First-principles data

Zn2Cd3SeTe4 (R3m, rhombohedral) | GGA-PBEsol | hole conductivity effective mass (directional harmonic mean) 0.154 m0 | Voigt–Reuss–Hill shear modulus 17.50 GPa | modulus of elasticity (Hill average) 46.60 GPa | elastic tensor component C11 72.55 GPa | elastic tensor component C12 33.26 GPa
BiNaF4 (P4/mmm, tetragonal) | DFT-LDA | hole conductivity effective mass (directional harmonic mean) 2.132 m0 | Voigt–Reuss–Hill shear modulus 29.79 GPa | modulus of elasticity (Hill average) 78.76 GPa | elastic tensor component C11 142.9 GPa | elastic tensor component C12 58.92 GPa
AlGa2BN4 (P-42m, tetragonal) | SCAN+rVV10 | hole conductivity effective mass (directional harmonic mean) 0.596 m0
CaAl2Te4 (I422) | GGA-PBEsol | hole conductivity effective mass (directional harmonic mean) 0.273 m0 | Voigt–Reuss–Hill shear modulus 16.31 GPa | modulus of elasticity (Hill average) 41.58 GPa | elastic tensor component C11 38.66 GPa | elastic tensor component C12 26.41 GPa
Zn3Se2Te (I-4m2, tetragonal) | GGA-PBEsol | hole conductivity effective mass (directional harmonic mean) 0.198 m0 | Voigt–Reuss–Hill shear modulus 26.48 GPa | modulus of elasticity (Hill average) 69.16 GPa | elastic tensor component C11 102.7 GPa | elastic tensor component C12 28.59 GPa
CdMg3Ba2Sb4 (C222, orthorhombic) | SCAN | hole conductivity effective mass (directional harmonic mean) 0.264 m0
CdHgZn2S4 (P3m1) | TM | hole conductivity effective mass (directional harmonic mean) 0.365 m0
Cd3PbS4 (I-42m, tetragonal) | GGA-PBEsol | hole conductivity effective mass (directional harmonic mean) 1.016 m0 | Voigt–Reuss–Hill shear modulus 7.02 GPa | modulus of elasticity (Hill average) 20.19 GPa | elastic tensor component C11 64.42 GPa | elastic tensor component C12 49.96 GPa | elastic tensor component C13 49.57 GPa
ZnRb2GeS4 (I-42m, tetragonal) | r²SCAN | hole conductivity effective mass (directional harmonic mean) 0.864 m0
Zn4SnSe5 (Imm2, orthorhombic) | r²SCAN | hole conductivity effective mass (directional harmonic mean) 1.313 m0
Ga4TeSeS2 (R3m, rhombohedral) | r2SCAN+D3(BJ) | hole conductivity effective mass (directional harmonic mean) 0.271 m0
CaHgC4N4S4 (I-4, tetragonal) | optB88-vdW | hole conductivity effective mass (directional harmonic mean) 7.346 m0
Zn5HgS3Se3 (P3m1, trigonal) | r²SCAN | hole conductivity effective mass (directional harmonic mean) 0.395 m0
AgAuInAlS2Se2 (C2) | LAK (remark: doubtful) | hole conductivity effective mass (directional harmonic mean) 1.286 m0
Hf3S4Se2 (Cm, monoclinic) | optB88-vdW | hole conductivity effective mass (directional harmonic mean) 0.317 m0
ZrPtPb (F-43m) | DFT-LDA | hole conductivity effective mass (directional harmonic mean) 0.345 m0 | Voigt–Reuss–Hill shear modulus 60.40 GPa | modulus of elasticity (Hill average) 159.2 GPa | elastic tensor component C11 215.7 GPa | elastic tensor component C12 110.1 GPa